DFT results

r2SCAN gives Cu<sub>2</sub>GeO<sub>5</sub> (space group Pnma) a cell volume per atom of 11.7 Å³ per atom.